In the lab, MgSe (phase not stated) shows a cohesive energy of 662 kJ/mol, or 3.43 eV per atom (heats of formation). In the lab, MgSe (rock salt, Fm-3m) shows a density of 4.2 g/cm³. Calculations on NiAs-type magnesium selenide with r2SCAN+rVV10 yield a volumetric mass density of 4.04 g/cm^3, an E_hull (compound itself excluded from the hull) of 264 meV per atom and a cohesive energy of 3.47 eV per atom. Calculations on GeIr2O5 in Cc with r²SCAN yield a volumetric mass density of 10.48 g/cm^3, an E_hull (compound itself excluded from the hull) of 82 meV per atom, a cohesive energy of 5.17 eV per atom and a DOS(E_F) of 0.33 per eV per atom. As measured, Sr2O2(O2) (tetragonal, I4/mmm) has a density of 4.71 g/cm³ (X-ray density). Calculations on Sr2O2(O2) in C2/m with r²SCAN yield a volumetric mass density of 3.90 g/cm^3, an E_hull (compound itself excluded from the hull) of 216 meV per atom and a cohesive energy of 4.37 eV per atom. Calculations on barium cobalt iron nitride (Ba4CoFeN4) in P4/mmm with r²SCAN yield a volumetric mass density of 5.47 g/cm^3, an E_hull (compound itself excluded from the hull) of 139 meV per atom, a cohesive energy of 4.22 eV per atom and a DOS(E_F) of 0.27 per eV per atom. With r²SCAN, we obtain for scandium tin boride (Sc3Sn4B) in P-1 a volumetric mass density of 6.04 g/cm^3, an E_hull (compound itself excluded from the hull) of 96 meV per atom, a cohesive energy of 4.43 eV per atom and a DOS(E_F) of 0.49 per eV per atom. With r2SCAN+rVV10, we obtain for Zr2Te3F2 in P2/m a volumetric mass density of 5.33 g/cm^3, an E_hull (compound itself excluded from the hull) of 72 meV per atom, a cohesive energy of 5.10 eV per atom and a DOS(E_F) of 0.13 per eV per atom. Calculations on yttrium gallium nitride (YGa4N5) in Cmc2_1 with r²SCAN yield a volumetric mass density of 5.83 g/cm^3, an E_hull (compound itself excluded from the hull) of 90 meV per atom and a cohesive energy of 4.77 eV per atom. With r²SCAN, we obtain for Sc6Ni12Cu6Ga14Ge in Pm-3 a volumetric mass density of 7.48 g/cm^3, an E_hull (compound itself excluded from the hull) of 16 meV per atom, a cohesive energy of 4.27 eV per atom and a DOS(E_F) of 0.48 per eV per atom.